[r²SCAN] YAgSSe (Cmm2), neutral Y vacancy (next to 4 S and 2 Se), 32-atom cell: mean radial shift ⟨Δr⟩ of the defect's first neighbours (negative if inward) = 0.102 Å, max. displacement of host atoms = 0.292 Å